Relaxed structures from a DFT study of atomic Ru adsorbed on Ru(10-15) precovered with 13.3 O per nm²

They can include metastable forms and reference structures, such as a clean host or a free molecule. Learned potentials proposed many of the starting structures, and made any amorphous part.

A slab (O18Ru81), relaxed in rev-vdW-DF2 with the first 40 atoms held:
99
Lattice="12.5651 0 0 -1.1695 10.7792 0 0 0 22.5" pbc="T T F"
Ru 6.883 0.747 6
Ru 6.591 3.442 6
Ru 6.299 6.136 6
Ru 6.006 8.831 6
Ru 0.308 0.034 6.134
Ru 0.016 2.728 6.134
Ru -0.276 5.423 6.134
Ru -0.569 8.118 6.134
Ru 4.544 1.856 6.804
Ru 4.252 4.551 6.804
Ru 3.96 7.246 6.804
Ru 3.667 9.941 6.804
Ru 10.535 1.143 6.937
Ru 10.242 3.838 6.937
Ru 9.95 6.533 6.937
Ru 9.657 9.227 6.937
Ru 2.498 0.271 7.607
Ru 2.205 2.966 7.607
Ru 1.913 5.661 7.607
Ru 1.621 8.355 7.607
Ru 8.196 2.252 7.741
Ru 7.903 4.947 7.741
Ru 7.611 7.642 7.741
Ru 7.318 10.337 7.741
Ru 0.159 1.381 8.411
Ru -0.134 4.075 8.411
Ru -0.426 6.77 8.411
Ru -0.718 9.465 8.411
Ru 6.149 0.667 8.544
Ru 5.857 3.362 8.544
Ru 5.564 6.057 8.544
Ru 5.272 8.752 8.544
Ru 10.385 2.49 9.214
Ru 10.092 5.185 9.214
Ru 9.8 7.88 9.214
Ru 9.508 10.574 9.214
Ru 3.81 1.777 9.348
Ru 3.518 4.471 9.348
Ru 3.225 7.166 9.348
Ru 2.933 9.861 9.348
Ru 8.05 3.603 9.973
Ru 7.772 6.285 9.987
Ru 7.475 8.987 10.003
Ru 1.739 0.189 10.108
Ru 8.361 0.912 10.059
Ru 1.455 2.894 10.137
Ru 1.175 5.562 10.12
Ru 0.863 8.279 10.094
Ru 5.981 1.998 10.841
Ru 5.681 4.694 10.827
Ru 5.353 7.405 10.835
Ru 11.969 1.303 10.939
Ru 11.703 3.991 10.9
Ru 11.408 6.684 10.919
Ru 11.105 9.384 10.912
Ru 5.081 10.095 10.854
Ru 3.984 0.414 11.638
Ru 3.677 3.124 11.641
Ru 3.38 5.837 11.634
Ru 3.125 8.512 11.648
Ru 9.674 2.417 11.768
Ru 9.402 5.139 11.773
Ru 9.129 7.789 11.771
Ru 8.817 10.533 11.784
Ru 1.57 1.466 12.411
Ru 0.971 6.96 12.357
Ru 0.677 9.615 12.351
Ru 1.261 4.247 12.47
Ru 6.982 6.197 12.522
Ru 7.203 3.515 12.572
Ru 6.711 8.877 12.573
Ru 7.627 0.872 12.689
Ru 11.877 2.561 13.222
O 9.111 3.749 13.163
Ru 11.619 5.47 13.217
O 8.824 6.399 13.207
O 8.594 9.123 13.166
O 2.855 0.254 13.311
O 2.561 2.956 13.297
O 2.269 5.771 13.298
Ru 11.357 8.047 13.298
O 1.928 8.407 13.284
Ru 11.023 10.695 13.346
Ru 5.343 2.033 13.37
Ru 5.098 4.588 13.365
Ru 4.686 7.29 13.516
Ru 4.311 10.012 13.549
Ru 9.981 1.204 14.012
O 6.552 7.462 14.002
O 6.169 10.157 13.959
O 0.166 4.058 14.164
O 6.326 3.435 14.444
O 8.306 1.54 14.511
O 5.11 0.758 14.707
O 4.602 5.751 14.726
O 11.396 6.613 14.661
O 4.004 8.577 14.747
O 11.204 9.374 14.675
O 11.744 1.292 14.798

A slab (O18Ru81), relaxed in rev-vdW-DF2 with the first 40 atoms held:
99
Lattice="12.5651 0 0 -1.1695 10.7792 0 0 0 22.5" pbc="T T F"
Ru 6.883 0.747 6
Ru 6.591 3.442 6
Ru 6.299 6.136 6
Ru 6.006 8.831 6
Ru 0.308 0.034 6.134
Ru 0.016 2.728 6.134
Ru -0.276 5.423 6.134
Ru -0.569 8.118 6.134
Ru 4.544 1.856 6.804
Ru 4.252 4.551 6.804
Ru 3.96 7.246 6.804
Ru 3.667 9.941 6.804
Ru 10.535 1.143 6.937
Ru 10.242 3.838 6.937
Ru 9.95 6.533 6.937
Ru 9.657 9.227 6.937
Ru 2.498 0.271 7.607
Ru 2.205 2.966 7.607
Ru 1.913 5.661 7.607
Ru 1.621 8.355 7.607
Ru 8.196 2.252 7.741
Ru 7.903 4.947 7.741
Ru 7.611 7.642 7.741
Ru 7.318 10.337 7.741
Ru 0.159 1.381 8.411
Ru -0.134 4.075 8.411
Ru -0.426 6.77 8.411
Ru -0.718 9.465 8.411
Ru 6.149 0.667 8.544
Ru 5.857 3.362 8.544
Ru 5.564 6.057 8.544
Ru 5.272 8.752 8.544
Ru 10.385 2.49 9.214
Ru 10.092 5.185 9.214
Ru 9.8 7.88 9.214
Ru 9.508 10.574 9.214
Ru 3.81 1.777 9.348
Ru 3.518 4.471 9.348
Ru 3.225 7.166 9.348
Ru 2.933 9.861 9.348
Ru 8.053 3.607 9.977
Ru 7.771 6.283 9.982
Ru 7.475 8.994 9.997
Ru 1.741 0.201 10.098
Ru 8.364 0.915 10.064
Ru 1.447 2.887 10.136
Ru 1.173 5.557 10.102
Ru 0.897 8.284 10.121
Ru 5.977 1.994 10.839
Ru 5.677 4.697 10.82
Ru 5.358 7.392 10.816
Ru 5.076 10.108 10.836
Ru 11.711 4.008 10.92
Ru 11.405 6.694 10.946
Ru 11.109 9.372 10.927
Ru 11.986 1.293 10.963
Ru 3.976 0.393 11.626
Ru 3.675 3.124 11.635
Ru 3.363 5.856 11.614
Ru 3.108 8.51 11.558
Ru 9.661 2.419 11.775
Ru 9.397 5.148 11.797
Ru 9.1 7.803 11.788
Ru 8.805 10.533 11.795
Ru 1.585 1.478 12.412
Ru 1.303 4.232 12.438
Ru 0.991 7.025 12.394
Ru 0.724 9.534 12.39
Ru 6.951 6.202 12.522
Ru 7.194 3.518 12.564
Ru 6.663 8.878 12.56
Ru 7.591 0.863 12.68
Ru 11.882 2.556 13.215
O 9.093 3.746 13.175
Ru 11.625 5.444 13.249
O 8.783 6.419 13.204
O 8.531 9.129 13.166
O 2.869 0.216 13.296
O 2.599 2.949 13.324
O 2.27 5.798 13.281
Ru 11.408 8.062 13.288
Ru 10.994 10.771 13.333
Ru 5.325 2.047 13.361
Ru 5.085 4.599 13.359
Ru 4.596 7.294 13.483
Ru 4.185 9.994 13.554
O 6.044 10.135 13.938
Ru 9.958 1.227 14.04
O 6.461 7.474 13.994
O 0.744 8.268 13.962
O 0.178 4.075 14.124
O 6.311 3.441 14.437
O 8.259 1.495 14.498
O 11.057 6.547 14.584
O 3.663 8.532 14.606
O 10.809 9.388 14.567
O 5.052 0.779 14.688
O 4.547 5.746 14.706
O 11.713 1.332 14.82

A slab (O18Ru80), relaxed in rev-vdW-DF2 with the first 40 atoms held:
98
Lattice="12.5651 0 0 -1.1695 10.7792 0 0 0 22.5" pbc="T T F"
Ru 6.883 0.747 6
Ru 6.591 3.442 6
Ru 6.299 6.136 6
Ru 6.006 8.831 6
Ru 0.308 0.034 6.134
Ru 0.016 2.728 6.134
Ru -0.276 5.423 6.134
Ru -0.569 8.118 6.134
Ru 4.544 1.856 6.804
Ru 4.252 4.551 6.804
Ru 3.96 7.246 6.804
Ru 3.667 9.941 6.804
Ru 10.535 1.143 6.937
Ru 10.242 3.838 6.937
Ru 9.95 6.533 6.937
Ru 9.657 9.227 6.937
Ru 2.498 0.271 7.607
Ru 2.205 2.966 7.607
Ru 1.913 5.661 7.607
Ru 1.621 8.355 7.607
Ru 8.196 2.252 7.741
Ru 7.903 4.947 7.741
Ru 7.611 7.642 7.741
Ru 7.318 10.337 7.741
Ru 0.159 1.381 8.411
Ru -0.134 4.075 8.411
Ru -0.426 6.77 8.411
Ru -0.718 9.465 8.411
Ru 6.149 0.667 8.544
Ru 5.857 3.362 8.544
Ru 5.564 6.057 8.544
Ru 5.272 8.752 8.544
Ru 10.385 2.49 9.214
Ru 10.092 5.185 9.214
Ru 9.8 7.88 9.214
Ru 9.508 10.574 9.214
Ru 3.81 1.777 9.348
Ru 3.518 4.471 9.348
Ru 3.225 7.166 9.348
Ru 2.933 9.861 9.348
Ru 8.057 3.607 9.968
Ru 7.768 6.279 9.986
Ru 7.472 8.99 10
Ru 1.754 0.197 10.095
Ru 8.353 0.908 10.064
Ru 1.453 2.893 10.119
Ru 1.172 5.559 10.114
Ru 0.895 8.292 10.133
Ru 5.983 1.984 10.825
Ru 5.677 4.692 10.824
Ru 5.355 7.386 10.826
Ru 5.08 10.112 10.83
Ru 11.705 4.027 10.91
Ru 11.104 9.373 10.916
Ru 11.977 1.297 10.956
Ru 11.402 6.691 10.952
Ru 3.989 0.387 11.639
Ru 3.356 5.847 11.616
Ru 3.11 8.514 11.567
Ru 9.702 2.394 11.725
Ru 3.678 3.118 11.661
Ru 9.407 5.148 11.803
Ru 9.086 7.798 11.794
Ru 8.809 10.542 11.754
Ru 1.571 1.512 12.379
Ru 0.97 7.043 12.404
Ru 0.674 9.55 12.405
Ru 7.249 3.521 12.543
Ru 1.274 4.184 12.452
Ru 6.964 6.194 12.511
Ru 6.665 8.908 12.56
Ru 7.763 0.889 12.782
O 8.534 9.17 13.15
Ru 11.87 2.509 13.218
O 9.172 3.692 13.153
O 8.779 6.408 13.222
O 2.827 0.238 13.276
Ru 11.611 5.455 13.266
O 2.239 5.783 13.264
Ru 11.377 8.096 13.279
Ru 10.969 10.775 13.301
Ru 5.373 2.037 13.357
O 2.595 2.953 13.355
Ru 5.11 4.563 13.362
Ru 4.593 7.265 13.477
Ru 4.258 9.984 13.555
O 6.458 7.466 13.964
O 0.713 8.282 13.98
O 6.09 10.097 14.022
O 0.117 4.089 14.143
O 8.497 1.458 14.25
O 6.369 3.418 14.42
O 3.625 8.528 14.542
O 11.637 1.337 14.64
O 11.01 6.57 14.568
O 10.724 9.396 14.56
O 5.048 0.757 14.658
O 4.548 5.721 14.691
